DFT results

## Si(100)-(2×1), with one H on each dimer atom, reaction Si-H* + Hf(MeCp)2Me2 → Si-Hf(MeCp)2Me* + CH4 (Hf(MeCp)2Me2 = dimethylbis(methylcyclopentadienyl)hafnium), 1.18 nm² cell
rev-vdW-DF2//r2SCAN+rVV10 results
remark: r2SCAN+rVV10 missed its lab check on barriers; crowded by its periodic images
activation barrier from the adsorbed state: 0.94 eV